## monoclinic ZnGaInO₄ in P2/m, no. 10, vanadium-on-Ga substitution, with its cations ordered, net spin 1 μB at charge +1 and 2 μB at charge 0
HISS results
remark: the carrier changes its orbital on the way; such barriers missed their lab check, and real ones can be far lower
classical electron capture barrier at charge +1 from the configuration coordinate diagram: 0.00 eV
Marcus barrier for conduction-band electron capture by the +1 charge state: 0.00 eV
Marcus barrier height for hole trapping at the defect with charge 0: 0.30 eV

## 4H-SiC in P63mc, interstitial H, net spin 1 μB at charge 0 and 0 μB at charge -1, in a metastable form at charge -1
r²SCAN results
remark: one charge is never the lowest (negative U); from an extrapolated curve; such barriers missed their lab check, and real ones can be far lower
ΔEb for hole capture, q = -1 (classical, from potential energy curves along the configuration coordinate): 0.05 eV

## monoclinic HfO₂ in P2₁/c, no. 14, F-on-O substitution neighboring an O-site vacancy, on the O site with 4 Hf neighbours at a mean 2.20 Å and the O site with 3 Hf neighbours at a mean 2.08 Å, net spin 0 μB at charge -1 and 1 μB at charge -2
HISS results
remark: a lower electronic state was found; such barriers missed their lab check, and real ones can be far lower
classical electron capture barrier at charge -1 from the configuration coordinate diagram: 0.12 eV

## monoclinic ZrO₂, Li-on-Zr substitution, net spin 1 μB at charge -2 and 0 μB at charge -3
HSE06 results
remark: one charge is never the lowest (negative U); the host also self-traps holes; from an extrapolated curve; such barriers missed their lab check, and real ones can be far lower
ΔEb for hole capture, q = -3 (classical, from potential energy curves along the configuration coordinate): 0.00 eV
Marcus barrier height for hole trapping at the defect with charge -3: 0.00 eV

## quartz (SiO₂) in P3₂21, no. 154, C-on-O substitution, net spin 1 μB at charge +1 and 2 μB at charge 0, in a metastable form at charge +1
HISS results
remark: one charge is never the lowest (negative U); such barriers missed their lab check, and real ones can be far lower
ΔEb for hole capture, q = 0 (classical, from potential energy curves along the configuration coordinate): 0.14 eV
Marcus barrier height for hole trapping at the defect with charge 0: 0.09 eV

## zinc-blende BAs, B-site vacancy, net spin 3 μB at charge 0 and 2 μB at charge -1
HISS results
remark: the spin is unsure; the carrier changes its orbital on the way; from an extrapolated curve; such barriers missed their lab check, and real ones can be far lower
ΔEb for hole capture, q = -1 (classical, from potential energy curves along the configuration coordinate): 1.38 eV

## corundum (Al₂O₃), Rh-on-Al substitution, net spin 2 μB at charge -2 and 1 μB at charge -3
r²SCAN results
remark: one charge is never the lowest (negative U); one vibration describes it poorly; such barriers missed their lab check, and real ones can be far lower
classical electron capture barrier at charge -2 from the configuration coordinate diagram: 1.10 eV

## diamond cubic Si in Fd-3m, interstitial Fe next to interstitial H, net spin 2 μB at charge +1 and 3 μB at charge 0, in a metastable form at charge 0
r²SCAN results
remark: one vibration describes it poorly; from an extrapolated curve; such barriers missed their lab check, and real ones can be far lower
classical electron capture barrier at charge +1 from the configuration coordinate diagram: 0.02 eV
ΔEb for hole capture, q = 0 (classical, from potential energy curves along the configuration coordinate): 0.01 eV